Relaxed structures from a DFT study of N on Se's site at the Se core of the 30° Shockley partial in ZnSe (F-43m)

They can include metastable forms and reference structures, such as a clean host or a free molecule. Learned potentials proposed many of the starting structures, and made any amorphous part.

The host after the guest has left (288 Se and 288 Zn atoms), relaxed in r2SCAN:
576
Lattice="21.4935 -19.6491 0.9503 20.2659 19.6491 -1.1305 0 0 16.0278" pbc="T T T"
Se 11.009 9.366 -0.533
Zn 27.242 10.253 -0.53
Se 27.24 12.676 -0.496
Se 15.698 6.107 -0.375
Se 22.669 6.126 -0.351
Zn 24.961 6.97 -0.415
Se 17.992 9.38 -0.379
Se 24.941 9.406 -0.435
Zn 13.331 10.172 -0.438
Zn 20.306 10.205 -0.379
Se 13.356 12.65 -0.436
Se 20.315 12.658 -0.36
Zn 15.687 13.455 -0.366
Zn 22.633 13.496 -0.395
Zn 22.728 3.681 -0.268
Zn 18.008 6.922 -0.345
Se 22.665 15.941 -0.329
Zn 18.076 16.753 -0.277
Se 25.251 -0.432 -0.068
Zn 20.616 0.402 -0.083
Zn 27.494 0.458 -0.093
Zn 13.689 0.365 -0.045
Se 16.164 -3.696 0.14
Zn 18.451 -2.871 0.081
Zn 25.429 -2.891 0.122
Se 30.205 -3.637 0.231
Se 13.92 -6.971 0.321
Se 27.867 -6.96 0.251
Zn 30.188 -6.143 0.325
Zn 11.533 -2.877 0.268
Zn 9.295 -6.159 0.524
Se 9.266 -3.754 0.563
Zn 32.556 -2.924 0.57
Se 37.231 -3.728 0.655
Zn 4.726 -2.853 0.729
Se 4.807 -0.406 0.831
Se 32.769 -0.426 0.847
Se 39.687 -0.434 0.798
Zn 37.413 0.409 0.849
Zn 2.548 0.417 0.94
Se 37.584 2.858 1.052
Zn 5.132 3.664 1.185
Zn 33.086 3.789 1.196
Se 33.071 6.203 1.263
Zn 30.744 0.663 1.4
Se 30.757 3.027 1.448
Zn 7.524 6.886 1.401
Se 9.9 2.775 1.456
Se 12.19 6.078 1.546
Zn 28.416 7.027 1.453
Se 28.412 9.447 1.461
Zn 26.088 13.504 1.518
Zn 12.222 3.591 1.612
Se 26.137 6.153 1.585
Zn 14.505 6.898 1.616
Se 14.503 9.37 1.575
Se 21.471 9.391 1.622
Zn 16.823 10.185 1.622
Zn 23.777 10.226 1.575
Se 16.843 12.648 1.637
Se 23.776 12.665 1.6
Zn 19.167 13.474 1.649
Zn 10.031 0.287 1.735
Se 16.966 2.849 1.73
Se 23.904 2.851 1.745
Zn 19.26 3.667 1.748
Zn 26.164 3.72 1.66
Se 19.194 6.119 1.666
Zn 21.495 6.944 1.651
Se 19.212 15.93 1.717
Zn 21.543 16.773 1.689
Se 21.792 -0.426 1.937
Se 28.712 -0.416 1.936
Zn 17.162 0.4 1.917
Zn 24.069 0.408 1.918
Se 14.895 -0.431 1.964
Se 24.259 -16.775 2.105
Zn 19.646 -15.951 2.128
Se 19.633 -3.688 2.094
Se 26.642 -3.684 2.147
Zn 14.98 -2.874 2.136
Zn 21.931 -2.877 2.084
Se 19.705 -13.499 2.203
Se 26.666 -13.514 2.226
Zn 22.032 -12.68 2.187
Se 22.045 -10.222 2.208
Zn 17.419 -9.394 2.243
Zn 24.368 -9.418 2.228
Se 17.388 -6.953 2.222
Se 24.358 -6.952 2.191
Zn 26.678 -6.161 2.238
Zn 19.693 -6.138 2.177
Zn 28.963 -2.905 2.191
Zn 15.127 -12.645 2.285
Se 29.023 -10.272 2.32
Se 15.107 -10.215 2.32
Se 31.355 -6.962 2.349
Zn 12.749 -6.143 2.326
Se 12.706 -3.719 2.266
Zn 31.341 -9.454 2.405
Zn 10.464 -9.396 2.47
Se 10.45 -6.976 2.515
Zn 33.691 -6.19 2.512
Se 33.735 -3.707 2.576
Zn 8.133 -2.847 2.561
Se 5.827 -3.718 2.715
Zn 36.089 -2.91 2.661
Se 36.234 -0.442 2.838
Zn 6.023 0.4 2.815
Zn 40.861 0.413 2.81
Se 1.378 -0.418 2.936
Zn 33.992 0.456 2.873
Se 8.192 -0.512 3.021
Zn 36.481 3.712 3.068
Se 6.288 2.855 3.195
Se 34.154 2.881 3.178
Zn 31.916 7.021 3.284
Zn 8.684 3.544 3.417
Se 8.68 6.055 3.423
Se 29.596 6.229 3.443
Zn 29.558 3.822 3.468
Zn 11 6.882 3.529
Se 11.01 9.372 3.474
Zn 27.244 10.259 3.477
Se 27.242 12.685 3.51
Se 15.702 6.112 3.632
Zn 24.962 6.974 3.592
Se 17.996 9.384 3.628
Se 24.943 9.41 3.572
Zn 13.333 10.176 3.569
Zn 20.309 10.209 3.628
Se 13.357 12.653 3.571
Se 20.32 12.661 3.648
Zn 15.689 13.457 3.64
Zn 22.638 13.5 3.613
Se 13.461 2.825 3.654
Se 27.339 2.883 3.669
Zn 15.759 3.65 3.715
Zn 22.73 3.683 3.741
Se 22.671 6.128 3.657
Zn 18.012 6.926 3.663
Se 22.673 15.947 3.68
Zn 18.077 16.754 3.728
Se 20.446 2.85 3.766
Se 11.465 -0.472 3.873
Se 18.331 -0.421 3.94
Se 25.252 -0.432 3.94
Zn 20.612 0.403 3.925
Zn 27.495 0.459 3.914
Zn 13.704 0.369 3.953
Se 20.774 -16.782 4.123
Zn 23.114 -15.956 4.109
Se 16.16 -3.691 4.145
Se 23.123 -3.69 4.102
Zn 18.45 -2.87 4.088
Zn 25.431 -2.891 4.13
Se 23.177 -13.496 4.188
Zn 18.571 -12.67 4.215
Zn 25.512 -12.694 4.222
Se 18.572 -10.222 4.241
Se 25.532 -10.224 4.237
Zn 20.888 -9.407 4.213
Se 20.866 -6.953 4.184
Zn 16.216 -6.131 4.226
Zn 23.178 -6.15 4.188
Se 30.205 -3.635 4.239
Se 16.25 -13.496 4.277
Zn 13.946 -9.392 4.332
Zn 27.863 -9.435 4.306
Se 13.918 -6.962 4.323
Se 27.867 -6.951 4.257
Zn 30.189 -6.14 4.333
Zn 11.535 -2.87 4.273
Se 11.632 -10.207 4.457
Zn 9.294 -6.14 4.536
Se 9.261 -3.729 4.577
Zn 32.557 -2.923 4.577
Se 37.232 -3.726 4.661
Zn 4.733 -2.846 4.737
Se 4.819 -0.395 4.845
Se 39.689 -0.433 4.802
Se 32.769 -0.425 4.854
Zn 37.414 0.41 4.855
Zn 2.55 0.419 4.95
Se 37.585 2.858 5.06
Zn 5.119 3.674 5.184
Zn 33.087 3.79 5.203
Se 33.072 6.204 5.269
Zn 30.744 0.664 5.407
Zn 7.513 6.911 5.394
Se 9.907 2.784 5.467
Se 30.758 3.028 5.455
Zn 28.417 7.028 5.46
Se 28.413 9.449 5.467
Zn 26.096 13.516 5.526
Zn 12.221 3.61 5.614
Se 12.192 6.09 5.552
Se 26.137 6.154 5.592
Zn 14.509 6.903 5.623
Se 14.505 9.374 5.582
Se 21.473 9.394 5.63
Zn 16.824 10.187 5.629
Zn 23.78 10.232 5.582
Se 16.844 12.65 5.643
Se 23.783 12.673 5.607
Se 16.963 2.849 5.741
Zn 26.165 3.721 5.667
Se 19.193 6.12 5.674
Zn 21.495 6.946 5.659
Zn 19.167 13.474 5.656
Se 19.211 15.931 5.723
Zn 21.54 16.774 5.695
Zn 10.21 0.305 5.768
Se 23.905 2.851 5.753
Zn 19.258 3.667 5.757
Se 21.79 -0.426 5.944
Se 28.712 -0.416 5.943
Zn 17.147 0.399 5.927
Zn 24.068 0.408 5.925
Se 14.875 -0.426 5.98
Se 24.254 -16.772 6.11
Zn 19.648 -15.951 6.135
Se 19.631 -3.688 6.1
Zn 14.979 -2.87 6.143
Zn 21.93 -2.878 6.091
Se 19.707 -13.499 6.211
Se 26.662 -13.505 6.229
Zn 22.034 -12.68 6.196
Se 22.047 -10.222 6.217
Zn 17.419 -9.393 6.249
Zn 24.37 -9.419 6.237
Se 17.387 -6.951 6.227
Se 24.359 -6.953 6.2
Zn 26.679 -6.162 6.248
Zn 19.693 -6.137 6.183
Se 26.643 -3.685 6.156
Zn 28.964 -2.904 6.199
Zn 15.128 -12.643 6.291
Se 29.02 -10.254 6.323
Se 15.107 -10.212 6.325
Zn 12.751 -6.138 6.332
Se 12.704 -3.714 6.27
Zn 31.343 -9.451 6.413
Se 31.356 -6.96 6.357
Zn 10.465 -9.394 6.476
Se 10.451 -6.973 6.518
Zn 33.692 -6.189 6.52
Se 33.735 -3.706 6.583
Zn 8.165 -2.861 6.622
Se 5.844 -3.7 6.723
Zn 36.09 -2.91 6.668
Se 36.235 -0.442 6.845
Zn 40.858 0.414 6.816
Se 1.375 -0.417 6.941
Se 8.201 -0.445 6.928
Zn 5.971 0.44 6.858
Zn 33.993 0.456 6.879
Zn 36.481 3.713 7.075
Se 6.278 2.88 7.197
Se 34.155 2.882 7.185
Zn 31.916 7.02 7.29
Zn 8.67 3.618 7.403
Se 8.669 6.099 7.415
Se 29.596 6.228 7.449
Zn 29.558 3.822 7.474
Zn 11.003 6.881 7.542
Se 11.011 9.372 7.482
Zn 27.244 10.258 7.483
Se 27.239 12.684 7.517
Se 15.696 6.11 7.641
Zn 24.961 6.973 7.599
Se 17.992 9.381 7.636
Se 24.943 9.409 7.579
Zn 13.333 10.175 7.578
Zn 20.306 10.206 7.635
Se 13.357 12.652 7.578
Zn 15.688 13.455 7.648
Zn 22.634 13.496 7.62
Se 13.452 2.829 7.657
Se 27.339 2.883 7.676
Zn 15.754 3.649 7.726
Zn 22.728 3.682 7.748
Se 22.67 6.127 7.664
Zn 18.007 6.923 7.671
Se 20.316 12.658 7.655
Se 22.666 15.942 7.685
Zn 18.076 16.754 7.735
Se 20.444 2.849 7.774
Se 11.445 -0.463 7.909
Se 18.326 -0.422 7.946
Se 25.252 -0.432 7.946
Zn 20.607 0.401 7.931
Zn 27.494 0.459 7.921
Zn 13.688 0.387 7.982
Se 20.774 -16.782 8.131
Zn 23.114 -15.956 8.12
Se 23.122 -3.69 8.109
Zn 18.447 -2.87 8.094
Zn 25.43 -2.891 8.137
Se 23.179 -13.496 8.197
Zn 18.571 -12.669 8.222
Zn 25.516 -12.698 8.236
Se 18.571 -10.222 8.248
Se 25.534 -10.227 8.247
Zn 20.887 -9.407 8.22
Se 20.865 -6.953 8.191
Zn 16.215 -6.131 8.231
Zn 23.177 -6.15 8.195
Se 16.157 -3.691 8.15
Se 30.205 -3.636 8.246
Se 16.25 -13.495 8.283
Zn 13.946 -9.391 8.337
Zn 27.865 -9.441 8.322
Se 13.917 -6.962 8.328
Se 27.867 -6.955 8.267
Zn 30.188 -6.141 8.341
Zn 11.539 -2.865 8.284
Se 11.632 -10.208 8.462
Zn 9.292 -6.153 8.54
Se 9.271 -3.738 8.603
Zn 32.557 -2.923 8.585
Se 37.231 -3.727 8.668
Zn 4.726 -2.858 8.747
Se 39.688 -0.433 8.809
Se 4.803 -0.409 8.854
Se 32.769 -0.425 8.861
Zn 37.413 0.41 8.862
Zn 2.539 0.421 8.959
Zn 9.396 0.265 9.077
Se 37.585 2.858 9.067
Zn 5.126 3.665 9.214
Zn 33.086 3.789 9.21
Se 33.071 6.203 9.275
Zn 30.744 0.663 9.413
Se 9.821 2.751 9.403
Zn 7.521 6.888 9.428
Se 30.757 3.027 9.461
Zn 28.416 7.026 9.466
Se 28.412 9.446 9.474
Zn 26.088 13.504 9.537
Zn 12.172 3.53 9.621
Se 12.169 6.039 9.559
Se 26.136 6.152 9.598
Zn 14.482 6.877 9.632
Se 14.495 9.355 9.589
Se 21.469 9.389 9.637
Zn 16.814 10.176 9.636
Zn 23.776 10.224 9.59
Se 23.774 12.664 9.615
Se 16.958 2.844 9.747
Zn 26.164 3.72 9.674
Se 19.19 6.116 9.681
Zn 21.492 6.941 9.666
Se 16.839 12.641 9.65
Zn 19.162 13.469 9.663
Se 19.207 15.926 9.73
Zn 21.537 16.77 9.703
Se 23.904 2.85 9.759
Zn 19.253 3.663 9.764
Se 21.789 -0.427 9.948
Se 28.712 -0.416 9.95
Zn 17.136 0.393 9.933
Zn 24.066 0.407 9.931
Se 14.865 -0.427 9.991
Se 24.254 -16.774 10.12
Zn 19.647 -15.951 10.143
Se 19.629 -3.688 10.106
Zn 14.968 -2.871 10.146
Zn 21.928 -2.879 10.097
Se 19.706 -13.499 10.218
Se 26.664 -13.513 10.244
Zn 22.033 -12.681 10.204
Se 22.046 -10.223 10.224
Zn 24.37 -9.42 10.245
Se 17.385 -6.951 10.234
Se 24.358 -6.954 10.207
Zn 19.69 -6.137 10.19
Se 26.642 -3.686 10.162
Zn 28.963 -2.905 10.206
Zn 15.127 -12.643 10.298
Se 29.022 -10.27 10.338
Se 15.106 -10.212 10.33
Zn 17.418 -9.393 10.255
Zn 26.678 -6.162 10.256
Zn 12.748 -6.134 10.336
Se 12.698 -3.714 10.284
Zn 31.341 -9.456 10.422
Se 31.355 -6.963 10.365
Zn 10.464 -9.397 10.481
Se 10.451 -6.979 10.522
Zn 33.69 -6.191 10.527
Se 33.734 -3.708 10.59
Zn 8.133 -2.839 10.623
Se 5.826 -3.72 10.732
Zn 36.089 -2.911 10.675
Zn 40.855 0.412 10.823
Se 1.371 -0.421 10.949
Se 36.234 -0.442 10.851
Zn 6.013 0.351 10.872
Zn 33.992 0.456 10.887
Se 8.223 -0.481 10.996
Zn 36.48 3.712 11.082
Se 6.266 2.826 11.215
Se 34.154 2.882 11.192
Zn 31.915 7.018 11.297
Zn 8.661 3.496 11.419
Se 8.676 6.024 11.434
Zn 29.558 3.821 11.481
Se 29.595 6.227 11.456
Zn 10.991 6.862 11.542
Se 11.006 9.356 11.487
Zn 27.241 10.251 11.491
Se 27.236 12.673 11.525
Se 15.689 6.098 11.645
Zn 24.959 6.969 11.606
Se 17.988 9.375 11.642
Se 24.94 9.404 11.586
Zn 13.328 10.167 11.583
Zn 20.302 10.201 11.642
Se 13.354 12.645 11.584
Zn 22.63 13.491 11.628
Se 13.433 2.794 11.661
Se 27.339 2.882 11.682
Zn 15.726 3.632 11.724
Se 22.668 6.124 11.671
Zn 17.999 6.916 11.676
Se 20.312 12.654 11.661
Zn 15.685 13.452 11.654
Se 22.658 15.936 11.693
Zn 18.074 16.752 11.742
Se 20.443 2.847 11.779
Zn 22.727 3.68 11.754
Se 11.422 -0.51 11.929
Se 18.327 -0.423 11.949
Zn 20.607 0.4 11.936
Zn 27.494 0.458 11.927
Se 25.251 -0.433 11.952
Zn 13.632 0.322 12.007
Se 20.773 -16.783 12.139
Zn 23.114 -15.958 12.129
Se 23.121 -3.691 12.115
Zn 18.443 -2.871 12.1
Zn 25.429 -2.892 12.144
Se 23.178 -13.498 12.204
Zn 18.57 -12.669 12.228
Zn 25.515 -12.699 12.245
Zn 20.886 -9.407 12.227
Se 20.863 -6.953 12.197
Zn 23.176 -6.15 12.201
Zn 16.212 -6.13 12.238
Se 16.154 -3.691 12.156
Se 16.249 -13.495 12.29
Se 18.57 -10.222 12.254
Se 25.533 -10.229 12.255
Zn 13.944 -9.393 12.343
Zn 27.865 -9.443 12.329
Se 13.915 -6.964 12.333
Se 27.867 -6.957 12.274
Zn 30.188 -6.142 12.348
Se 30.205 -3.637 12.253
Zn 11.549 -2.852 12.329
Se 11.631 -10.21 12.468
Zn 9.289 -6.158 12.546
Se 9.273 -3.756 12.591
Zn 32.556 -2.924 12.592
Se 37.229 -3.73 12.675
Zn 4.719 -2.866 12.758
Se 39.686 -0.434 12.816
Se 4.791 -0.42 12.87
Se 32.769 -0.426 12.869
Zn 37.412 0.41 12.869
Zn 2.537 0.417 12.968
Se 37.584 2.858 13.073
Zn 5.128 3.658 13.214
Zn 33.086 3.789 13.217
Se 33.07 6.203 13.284
Zn 30.744 0.662 13.42
Zn 7.526 6.876 13.419
Se 9.895 2.753 13.471
Se 30.757 3.027 13.469
Zn 28.415 7.023 13.473
Se 28.411 9.443 13.482
Zn 26.087 13.5 13.542
Zn 12.206 3.585 13.624
Se 12.186 6.073 13.566
Se 26.136 6.151 13.605
Zn 14.499 6.892 13.637
Se 14.5 9.366 13.595
Se 21.468 9.388 13.643
Zn 16.819 10.181 13.643
Zn 23.775 10.223 13.596
Se 23.773 12.662 13.621
Se 16.956 2.845 13.747
Zn 26.164 3.718 13.681
Se 19.189 6.116 13.686
Zn 21.491 6.941 13.672
Se 16.84 12.645 13.657
Zn 19.163 13.471 13.67
Se 19.206 15.927 13.737
Zn 21.535 16.77 13.71
Zn 10.108 0.251 13.774
Se 23.904 2.849 13.766
Zn 19.251 3.663 13.768
Zn 17.154 0.397 13.942
Zn 24.067 0.406 13.937
Se 14.892 -0.436 13.999
Se 21.79 -0.427 13.954
Se 28.712 -0.417 13.957
Se 24.254 -16.777 14.129
Se 19.629 -3.688 14.112
Zn 21.928 -2.878 14.104
Zn 19.646 -15.951 14.15
Se 19.705 -13.5 14.224
Se 26.665 -13.518 14.249
Zn 22.032 -12.681 14.21
Se 22.045 -10.223 14.23
Se 17.384 -6.952 14.24
Se 24.357 -6.954 14.214
Zn 19.69 -6.138 14.196
Se 26.641 -3.686 14.169
Zn 14.98 -2.875 14.163
Zn 28.962 -2.905 14.213
Zn 15.126 -12.644 14.305
Se 29.023 -10.28 14.341
Se 15.105 -10.213 14.338
Zn 17.416 -9.394 14.262
Zn 24.368 -9.42 14.251
Zn 26.678 -6.163 14.263
Se 12.714 -3.738 14.303
Zn 31.341 -9.461 14.425
Se 31.355 -6.967 14.37
Zn 12.75 -6.157 14.351
Zn 10.464 -9.404 14.488
Se 10.45 -6.986 14.529
Zn 33.69 -6.193 14.533
Se 33.734 -3.709 14.597
Zn 8.138 -2.856 14.592
Se 5.828 -3.725 14.739
Zn 36.089 -2.912 14.682
Zn 6.033 0.385 14.846
Zn 40.852 0.413 14.831
Se 36.234 -0.443 14.859
Zn 33.993 0.456 14.894
Se 8.208 -0.515 15.015
Se 1.367 -0.42 14.959
Zn 36.48 3.712 15.089
Se 6.289 2.844 15.217
Se 34.154 2.881 15.199
Zn 31.915 7.019 15.306
Zn 8.682 3.539 15.427
Se 8.68 6.049 15.444
Zn 29.558 3.821 15.489
Se 29.595 6.227 15.464
Zn 10.999 6.875 15.551
Se 13.453 2.82 15.671
Se 27.339 2.882 15.69
Zn 15.752 3.643 15.733
Se 20.445 2.849 15.784
Se 11.45 -0.475 15.959
Se 18.338 -0.424 15.958
Se 20.772 -16.783 16.146
Zn 23.114 -15.959 16.135
Se 23.121 -3.69 16.121
Se 23.178 -13.498 16.21
Zn 18.569 -12.669 16.235
Zn 25.516 -12.7 16.247
Zn 20.885 -9.407 16.233
Se 20.863 -6.953 16.203
Zn 16.216 -6.135 16.248
Zn 23.175 -6.149 16.208
Se 16.249 -13.495 16.297
Se 18.569 -10.222 16.261
Se 25.533 -10.229 16.259
Zn 27.867 -9.447 16.331
Zn 13.945 -9.398 16.354
Se 11.631 -10.21 16.479
